* copper plutonium bromide (Cu$_{2}$PuBr$_{8}$) (C2/m): r2SCAN+U+rVV10 volume per atom 31.2 Å³/atom
* CaNiMnO(PO$_{4}$)$_{2}$ (Pnma): r2SCAN+U m(Ni) -1.70 μB, m(Mn) 2.35 μB
* strontium calcium hafnium oxide (Sr$_{3}$CaHf$_{4}$O$_{12}$) (Pm): r2SCAN shear modulus 96.8 GPa, Young's modulus E 243 GPa, Poisson ratio 0.26, D$_{calc}$ 7.48 g/cm3, incompressibility K 167 GPa, universal anisotropy index A^U 0.04
* cadmium protactinium plutonium oxide (CdPaPuO$_{6}$) (P4$_{2}$nm): r2SCAN calculated smallest direct gap 1.34 eV, calculated fundamental gap including spin–orbit effects 1.30 eV